Calculated properties

rev-vdW-DF2 run on As₄Ca₂Pd₃Sc (P-4m2), Zr_Sc defect, site fraction 1/4 finished: density of electronic states g(E) within roughly 0.4 eV on either side of the Fermi level = 0.367 states/eV per atom
HSE06 run on AgInNi₂ (P-6m2), Hg_Ag defect (site 2 of 3), site fraction 1/9 finished: density of electronic states g(E) within roughly 0.4 eV on either side of the Fermi level = 0.469 states/eV per atom
HSEsol run on HfSiTi (P31m), V_Si⁰ defect (next to 6 Hf and 3 Ti), periodic cell with 27 atoms finished: density of electronic states g(E) within roughly 0.4 eV on either side of the Fermi level = 0.444 states/eV per atom
r2SCAN+rVV10 run on B1 zirconium carbide, Mn_Zr defect, site fraction 1/16 finished: density of electronic states g(E) within roughly 0.4 eV on either side of the Fermi level = 0.141 states/eV per atom, spin polarization near E_F = 4.56 %, net magnetic moment of the simulation cell (spin only) = 2.821 μ_B, max. atomic spin moment m_s = 3.115 μ_B
rev-vdW-DF2 run on Ir2ZnGa (P4/mmm) finished: density of electronic states g(E) within roughly 0.4 eV on either side of the Fermi level = 0.298 states/eV per atom
PBEsol run on AuLa₂Ni₂ (Cmmm) finished: density of electronic states g(E) within roughly 0.4 eV on either side of the Fermi level = 0.756 states/eV per atom, G_VRH = 22.74 GPa, Young's modulus E in the Hill approximation = 62.72 GPa, Poisson's ratio from the Hill-averaged bulk and shear moduli = 0.379
LDA run on Cu₂GaZr (Fm-3m) finished: density of electronic states g(E) within roughly 0.4 eV on either side of the Fermi level = 0.305 states/eV per atom
PBEsol run on GaMo₆Pt (Pm-3), Ga_Mo⁰ defect, periodic cell with 32 atoms finished: density of electronic states g(E) within roughly 0.4 eV on either side of the Fermi level = 0.699 states/eV per atom